Calculated properties

hexagonal wurtzite Al₀.₇₅Sc₀.₂₅N with a cation-site Ca fraction of 2.08% and an anion-site O fraction of 2.08%, stress-free, one quasi-random Al35Sc12CaN47O cell
functional: r²SCAN+rVV10
remark: this method missed its lab check
optical permittivity perpendicular to c: 4.80
optical permittivity along c: 4.98

wurtzite AlN co-doped with Ca (25% of cation sites) and Ti (25% of cation sites), stress-free, one quasi-random Al24Ca12Ti12N48 cell
functional: r²SCAN+rVV10
remark: this method missed its lab check
optical permittivity perpendicular to c: 5.49
optical permittivity along c: 5.61

wurtzite GaN with Zn on 8.33% of the cation sites and Zr on 8.33% of the cation sites, (0001) film at -2% biaxial strain, one quasi-random Ga40Zn4Zr4N48 cell
functional: r2SCAN
remark: the same calculation in r2SCAN+rVV10 missed its lab check
optical permittivity perpendicular to c: 5.63
optical permittivity along c: 5.98

wurtzite AlN co-doped with Li (4.17% of cation sites) and P (4.17% of cation sites), stress-free, one quasi-random Al44Li2P2N48 cell
functional: LDA
remark: the same calculation in r2SCAN+rVV10 missed its lab check
optical permittivity perpendicular to c: 4.49
optical permittivity along c: 4.71

wurtzite Al0.67Sc0.33N with Zn on 18.8% of the cation sites and compensating vacancies on 6.25% of the N sites, stress-free, one quasi-random Al23Sc16Zn9N45 cell
functional: HSE06
remark: the same calculation in r2SCAN+rVV10 missed its lab check
optical permittivity perpendicular to c: 4.88
optical permittivity along c: 5.18

w-Al₀.₇₅Sc₀.₂₅N with Ca at 18.8% of the metal sites and charge-balancing vacancies at 6.25% of the N sites, stress-free, one quasi-random Al27Sc12Ca9N45 cell
functional: r²SCAN+rVV10
remark: this method missed its lab check
optical permittivity perpendicular to c: 5.15
optical permittivity along c: 5.63

wurtzite AlN co-doped with Mg (16.7% of cation sites) and Si (16.7% of cation sites), (0001) film at +1% biaxial strain, one quasi-random Al32Mg8Si8N48 cell
functional: r2SCAN
remark: the same calculation in r2SCAN+rVV10 missed its lab check
optical permittivity perpendicular to c: 4.25
optical permittivity along c: 4.41

La-doped wurtzite Al₀.₆₇Sc₀.₃₃N with La on 8.33% of cation sites, (0001) film at -2% biaxial strain, one quasi-random Al28Sc16La4N48 cell
functional: r2SCAN
remark: the same calculation in r2SCAN+rVV10 missed its lab check
optical permittivity perpendicular to c: 5.44
optical permittivity along c: 5.54